## TiWC (No. 8)
DFT-r2SCAN results
enthalpy of formation: -0.55 eV/atom

## Gd$_3$ZrO (No. 115), -4.5% [001] uniaxial strain
DFT-r2SCAN results
remark: doubtful: the cells may be in different spin or electronic states, so their differences needn't come from the stated change
density of states within about 0.4 eV of the Fermi energy: 0.869 states/eV per atom
highest zone-center phonon frequency of the computed cell: 451.6 cm-1
largest single-site spin moment (m$_{max}$): 7.159 μ_B
strain-induced change in total energy: 19.68 meV atom⁻¹
axial stress under uniaxial loading (tensile positive): -3.039 GPa

## IrB$_2$ (No. 59)
DFT-PBEsol results
Debye temperature derived from elastic moduli: 458.8 K

## SrMnF$_6$ (No. 166)
N12 results
harmonic mean of the directional hole effective masses: 5.205 m_e
largest single-site spin moment (m$_{max}$): 2.623 μ_B

## BaAg$_2$Si$_2$ (No. 139), cell parameters taken from BaAg$_2$Ge$_2$
DFT-r2SCAN results
computed band gap: 0.00 eV

## LaPt$_2$PdSi$_2$ (No. 164)
DFT-r2SCAN results
density of states within about 0.2 eV of the Fermi energy: 0.414 states/eV per atom
orientationally averaged unscreened plasma frequency: 4.874 eV
intraband plasma energy for polarisation parallel to the basal plane: 5.873 eV
c-axis unscreened plasma energy: 1.510 eV
product of resistivity and electron mean free path, averaged over directions: 16.18 10⁻¹⁶ Ω m²
basal-plane ρλ: 11.29 10⁻¹⁶ Ω m²

## Ba3Sc4O9 (R-3), +4.5% biaxial strain in the (11-20) plane
DD-r²SCANH results
computed direct band gap: 5.766 eV

## VZnSe$_2$ (No. 115)
rVV10+SOC results
density of states within about 0.4 eV of the Fermi energy: 0.653 states/eV per atom
largest single-site spin moment (m$_{max}$): 2.402 μ_B
largest absolute orbital contribution to an atom's magnetic moment: 0.018 μ_B

## ScZrTi2Sb2 (I4mm)
DFT-PBEsol results
C$_{33}$: 202.3 GPa
C$_{44}$: 58.36 GPa
Poisson's ratio (Hill): 0.287
polycrystalline longitudinal sound velocity: 5.357 km s⁻¹
v$_t$ (polycrystal): 2.930 km s⁻¹
Debye temperature derived from elastic moduli: 357.9 K

## Au5Sn (R32), at 15 GPa
DFT-HSE06 results
lowest optical-branch frequency at the BZ center (negative for an imaginary mode): 50.95 cm-1

## tau-MnAl (No. 123)
rev-vdW-DF2 results
cell volume per atom: 13.0 Å³/atom

## La$_2$Ru$_2$GeSi (No. 99)
PET-OMAD-S (machine-learned potential) results
lowest optical-branch frequency at the BZ center (negative for an imaginary mode): 85.85 cm-1

## Ga$_3$Al$_3$P$_2$Sb$_4$ (No. 156), +1.5% [11$\bar{2}$0] uniaxial strain
SCAN results
computed band gap: 0.00 eV

## CsLiHgF$_6$ (No. 149)
PET-MAD-S 1.6 (machine-learned potential) results
remark: without LO-TO splitting
highest phonon wavenumber at q = 0 (without LO–TO splitting): 464 cm-1

## Sc$_2$Y (No. 139)
DFT-PBEsol results
ρ: 3.824 g/cm^3
mean nearest-neighbor separation: 3.249 Å
cell parameter a: 3.336 Å
c: 13.95 Å
average nearest-neighbor distance at the 12-coordinate Sc site: 3.303 Å

## LiFeSn2O6 (R3)
DFT-r2SCAN results
remark: not the ground state
magnetization M: 0.50 μB per atom